DFT results

Crystal  Space group  Functional  Result
tetragonal Au1 Cu2 Se4 Si1  I-42m, #121  r2SCAN  ε″ (interband, 0.5 eV) 17; ε″ (interband, 0.75 eV) 11; ε″ (interband, 1 eV) 6.2; ε″ (interband, 1.25 eV) 3.1; ε″ (interband, 1.5 eV) 1.5; ε″ (interband, 2 eV) 0.79
monoclinic In1 Pd3 Pt2  P21/m, #11  r2SCAN  ε″ (interband, 3 eV) 11; ε″ (interband, 5 eV) 5.1
orthorhombic Ag7 Pt3  Amm2, #38  r2SCAN  ε″ (interband, 0.5 eV) 73; ε″ (interband, 0.75 eV) 43; ε″ (interband, 1 eV) 40; ε″ (interband, 1.25 eV) 27; ε″ (interband, 1.5 eV) 20; ε″ (interband, 2 eV) 17
rhombohedral In1 Ni2 Sr1  R3m, #160  r2SCAN  ε″ (interband, 3 eV) 10; ε″ (interband, 5 eV) 4.5
orthorhombic Ga2 In1 La2  Cmmm, #65  r2SCAN  ε″ (interband, 3 eV) 14; ε″ (interband, 5 eV) 8.1
La2RhAg  R3m  r2SCAN  ε″ (interband, 3 eV) 14; ε″ (interband, 5 eV) 6.1
orthorhombic Bi2 In4 Mg1  Cmmm, #65  r2SCAN+rVV10  ε″ (interband, 3 eV) 12; ε″ (interband, 5 eV) 3.4
orthorhombic Ba1 La1 Mg4 Pt2  Amm2, #38  r2SCAN  ε″ (interband, 0.5 eV) 70; ε″ (interband, 0.75 eV) 44; ε″ (interband, 1 eV) 30; ε″ (interband, 1.25 eV) 23; ε″ (interband, 1.5 eV) 18; ε″ (interband, 2 eV) 18
TiRhIr2  P4/mmm  r2SCAN  ε″ (interband, 0.5 eV) 40; ε″ (interband, 0.75 eV) 27; ε″ (interband, 1 eV) 45; ε″ (interband, 1.25 eV) 40; ε″ (interband, 1.5 eV) 26; ε″ (interband, 2 eV) 41
B82-Zr2Al  P63/mmc, #194  r2SCAN  ε″ (interband, 3 eV) 18; ε″ (interband, 5 eV) 7.2
Hf2Zr3TaN6  C2/m  r2SCAN  ε″ (interband, 0.5 eV) 118; ε″ (interband, 0.75 eV) 42; ε″ (interband, 1 eV) 19; ε″ (interband, 1.25 eV) 9.9; ε″ (interband, 1.5 eV) 5.6; ε″ (interband, 2 eV) 2.6
orthorhombic Ag1 Si3 Y2  Imm2, #44  r2SCAN  ε″ (interband, 0.5 eV) 23; ε″ (interband, 0.75 eV) 18; ε″ (interband, 1 eV) 25; ε″ (interband, 1.25 eV) 30; ε″ (interband, 1.5 eV) 24; ε″ (interband, 2 eV) 16
orthorhombic Ba7 Na3 Pd2  Cmmm, #65  r2SCAN  ε″ (interband, 3 eV) 3.7; ε″ (interband, 5 eV) 1.4
orthorhombic Ca3 Ga2 Sr1  Pmc21, #26  r2SCAN  ε″ (interband, 0.5 eV) 49; ε″ (interband, 0.75 eV) 24; ε″ (interband, 1 eV) 17; ε″ (interband, 1.25 eV) 18; ε″ (interband, 1.5 eV) 23; ε″ (interband, 2 eV) 17
triclinic Ga3 Mg2 Zn4  P-1, #2  r2SCAN  ε″ (interband, 0.5 eV) 79; ε″ (interband, 0.75 eV) 57; ε″ (interband, 1 eV) 45; ε″ (interband, 1.25 eV) 64; ε″ (interband, 1.5 eV) 60; ε″ (interband, 2 eV) 35
Ca2Ag2Ge  C2/m  r2SCAN  ε″ (interband, 0.5 eV) 61; ε″ (interband, 0.75 eV) 33; ε″ (interband, 1 eV) 18; ε″ (interband, 1.25 eV) 18; ε″ (interband, 1.5 eV) 13; ε″ (interband, 2 eV) 13